Computed values

Q: What does DFT (PBEsol) give for Cu2ScGaO4 [R-3m] (1/1 SL)?
A: The compression modulus is 156 GPa.

Task: estimate the MS2 result for c-boron arsenide (under biaxial strain of -1.6% in the (111) plane).
Answer: CBM effective mass 0.30 mₑ

Q: What does DFT (PBEsol) give for B32 lithium aluminide (+2% (001) biaxial strain, out-of-plane dimension fixed)?
A: The ρ0λ within the basal plane is 29.74 10⁻¹⁶ Ω m², the product of resistivity and electron mean free path along the c direction is 37.96 10⁻¹⁶ Ω m², the energy relative to the unstrained structure is 4.026 meV atom⁻¹ and the average in-plane stress (σxx + σyy)/2 (tensile > 0) is 1.968 GPa.

Task: estimate the DFT (r2SCAN) result for hcp lutetium (+3% (0001) biaxial strain, out-of-plane dimension fixed).
Answer: electrical resistivity at 300 K 48.3 μΩ-cm
In the lab, unstrained Lu (P63/mmc) shows a resistivity of 56 μΩ cm.